DFT results

The neutral Se_Te defect (site 1 of 2) in Zn3SeTe2 (space group P3m1) (simulation box of 24 atoms) was studied in HSE06@PBE, where its computed widest DOS gap near the Fermi level E_F equals 1.453 eV and its computed gap between the highest occupied and lowest unoccupied levels equals 1.453 eV. Within DFT (LDA), Al4PAs3 (space group Amm2) is found to have a computed widest DOS gap near the Fermi level E_F of 1.378 eV and a computed gap between the highest occupied and lowest unoccupied levels of 1.378 eV.